DFT results

We ran GGA-PBE on LaSCl (No. 62) and found that its density is 4.72 g/cm³ and its cohesive energy is 5.18 eV/atom. As measured, LaSCl (orthorhombic, α-CeSI type, Pbca) has a density of 4.16 g/cm³ (X-ray density, X-ray powder diffraction). When LiFe2O3 (No. 4) is calculated with r²SCAN, the magnetic moment is 0.00 μB per atom. When CsNbI4Cl2 (Cm) is calculated with HSEsol, the magnetic moment is 0.00 μB per atom. We ran r²SCAN+rVV10 on thortveitite-type Mg2As2O7 (No. 12) and found that its magnetic moment is 0.00 μB per atom.